Computed values

vdW-DF3-opt2 gives triuranium silicide [I4/mcm] a total magnetic moment per atom of 0.00 Bohr magnetons per atom.

PBEsol predicts that δ-MoN [P63mc] has a site-resolved spin magnetic moment of Mo of 0.00 μB.